Computed values

We ran PBEsol on ScRhPtSn (I-4m2, No. 119) (+1.5% biaxial strain in the (110) plane) and found that its electronic density of states near the Fermi level (within about 0.2 eV) is 0.398 states/eV per atom, its ⟨v_F⟩ is 2.854 10⁵ m/s, its E(ε) − E(0) is 7.721 meV atom⁻¹ and its average in-plane stress (tensile positive) is 5.043 GPa.